DFT results

rev-vdW-DF2 predicts that Si(CH3)3 adsorbed on Mo(110) (remark: this method missed its lab check) has a formation energy (against CH4(g), SiH4(g) and H2(g)) of -0.51 eV.